First-principles data

r2SCAN meta-GGA predicts that rhombohedral Al2GaBP4 [R3m] (-1.2% biaxial strain in the (0001) plane) has an a-axis lattice constant of 3.672 Å, a c of 36.92 Å, a density ρ of 2.987 g/cm^3, an average nearest-neighbor distance ⟨d_NN⟩ of 2.203 Å, a shortest Al nearest-neighbour distance of 2.299 Å and a longest center-to-vertex distance in the Al coordination polyhedron of 2.372 Å.

r2SCAN meta-GGA predicts that trigonal LaSr [P-3m1] has a DOS near E_F (about ±0.2 eV) of 1.329 states/eV per atom, an unscreened plasma energy averaged over polarisation directions of 2.039 eV, an ab-plane unscreened plasma frequency of 1.967 eV, a ħω_p,c of 2.178 eV, a (ρλ)_avg over directions of 37.07 10⁻¹⁶ Ω m² and a product of resistivity and electron mean free path in the ab plane of 35.81 10⁻¹⁶ Ω m².